DFT results

PBE0-D3(BJ)//ωB97X-D3(BJ) predicts that gaseous ReO(NH2) (name: amidooxorhenium) has an electronic energy of the quintet relative to the triplet of 0.33 eV. PBE0-D3(BJ)//ωB97X-D3(BJ) gives gaseous Mo(CO)(PMe3) (name: carbonyl(trimethylphosphine)molybdenum) an electronic energy of the quintet relative to the triplet of 0.20 eV. PBE0-D3(BJ)//ωB97X-D3(BJ) predicts that gaseous WCl2(NH2)⁻ (triplet, anion of: amidodichlorotungsten) (remark: a ground state's spin is unsure) has an electronic energy of the quintet relative to the triplet of -0.06 eV. ωB97M-V//ωB97X-D3(BJ) gives gaseous Ru(dmpd)⁻ (triplet, anion of: (2,4-dimethylpentadienyl)ruthenium) an electronic energy of the quintet relative to the triplet of 0.40 eV.